Simulation summary

gallium vanadate (GaVO<sub>4</sub>) (space group I-4) / PET-OMAD-S (machine-learned potential) / elastic stiffness constant C<sub>44</sub> 12.02 GPa / VRH Poisson's ratio 0.056
CaSnF6 (space group P312) / DFT (PBEsol) / total (electronic + ionic) dielectric constant 5.6
ordered MgS<sub>0.4</sub>Se<sub>0.4</sub>Te<sub>0.2</sub> (space group R3m) / DFT (PBEsol) / volume 25.9 Å3/atom
InSiTe3 (space group P-31m), -0.8% uniaxial strain along [1-100] / rVV10 / volume 32.1 Å3/atom